DFT results

hexagonal ordered Si0.5Ge0.5 (P-6m2), +0.75% biaxial strain in the (10-10) plane by GFN1-xTB (tight binding) -> lowest optical phonon at the zone centre (negative if imaginary) 50.75 cm⁻¹
tetragonal ordered PtNiGe0.5Si0.5 (P4mm) by DFT-PBEsol -> lowest optical phonon at the zone centre (negative if imaginary) 86.62 cm⁻¹
trigonal GaAl2P3 (P3m1), -1.6% uniaxial strain along [0001] by DFT-PBEsol -> lowest optical phonon at the zone centre (negative if imaginary) 81.94 cm⁻¹
cubic KFeTa2O6 (Fm-3m) by MACE-MPA-0 (machine-learned potential) (remark: not the ground state) -> lowest optical phonon at the zone centre (negative if imaginary) -147.1 cm⁻¹
trigonal ordered Hg0.5Mg0.5Te (P3m1) by PET-OMat-S (machine-learned potential) -> lowest optical phonon at the zone centre (negative if imaginary) 28.09 cm⁻¹
rhombohedral MgLa2HfO6 (R-3) by DFT-PBEsol -> lowest optical phonon at the zone centre (negative if imaginary) -60.39 cm⁻¹, mean electronic relative permittivity 4.750, long-wavelength refractive index (mean over directions) 2.179, birefringence (extraordinary less ordinary index) -0.102
MgHfYAg (P4mm) by PET-MAD-S 1.6 (machine-learned potential) -> lowest optical phonon at the zone centre (negative if imaginary) 97.83 cm⁻¹
K2InH5 (P4/mmm) by PET-OMat-S (machine-learned potential) -> lowest optical phonon at the zone centre (negative if imaginary) 63.68 cm⁻¹
Sr3ZrTi2O9 (P-3m1) by SevenNet-l3i5 (machine-learned potential) -> lowest optical phonon at the zone centre (negative if imaginary) -70.27 cm⁻¹
cubic HfMnCoRh (F-43m) by DFT-PBEsol -> lowest optical phonon at the zone centre (negative if imaginary) 177.4 cm⁻¹
tetragonal Ti3AuIn2 (P4/mmm) by MACE-MPA-0 (machine-learned potential) -> lowest optical phonon at the zone centre (negative if imaginary) 60.19 cm⁻¹
HfPd6Sn (P4/mmm) by PET-OMat-S (machine-learned potential) -> lowest optical phonon at the zone centre (negative if imaginary) 89.15 cm⁻¹